DFT results

## AuK$_3$CsCl$_3$ (space group Pm$\bar{3}$m)
DFT-PBEsol results
energy of mixing from K4AuCl3 and Cs4AuCl3 in the Pm-3m structure: 25.27 meV/atom
Poisson's ratio (Hill average): 0.290
longitudinal speed of sound in a polycrystal: 2.807 km/s
transverse speed of sound in a polycrystal: 1.526 km/s
elastic Debye temperature: 154.5 K